First-principles data

Calculations on NbV2B6 [P6/mmm] with WC yield an electronic DOS in a window of about ±0.2 eV centered on the Fermi energy of 0.422 states/eV per atom.

With HSE, we obtain for TiCuPt [P6₃/mmc, #194] (remark: doubtful: it includes the strain energy of another functional's geometry) a formation enthalpy of -0.63 eV atom⁻¹.